First-principles data

[r2SCAN on r2SCAN+rVV10 geometries] free-standing (001) slab of polar orthorhombic (Pca21) ZrO2 with 6 cation layers, c as the polar axis, (1×2) cell, adsorbates: 2 OH⁻ (positive face) and 2 H⁺ (negative face), defects per 53 Å² cell: 1 Be_Zr and 1 V_O, dopant site: outermost cation layer at the positive polar face (remark: the same calculation in r2SCAN+rVV10 missed its lab check; includes a lasting rearrangement of the host; includes a rearrangement of a face with the dopants in the middle): E(Be at site) − E(Be at mid-film), negative if favorable = -0.542 eV per Be
[LDA on r2SCAN+rVV10 geometries] unsupported (100) nanosheet of 7 cation layers taken from cubic rock-salt MgO (Fm-3m), 3×3, bare, 1 Be for Mg per cell (79 Å²), dopants in the cation layer just beneath the outermost one (remark: the same calculation in r2SCAN+rVV10 missed its lab check): E(Be at site) − E(Be at mid-film), negative if favorable = -0.105 eV per Be